DFT results

| Formula | System | Functional | Net moment [μB per atom] |
|---|---|---|---|
| (110) D03 Fe₃Ga surface | 8.0 Å thick film | r²SCAN | 1.93 |